Simulation summary

formula	system	theory	remark	E_seg relative to the most stable site in bulk Ru (negative if bound) [eV]
C on an interstitial site of the asymmetric 53° grain boundary (12,-10,-2,3)/(-4,-6,10,13) of hcp Ru	stability rank 1 (of 123 sites, from the most stable down) by ML interatomic potential, 0.77 solute atoms per nm² of area	RPBE	not checked against measurements	-1.35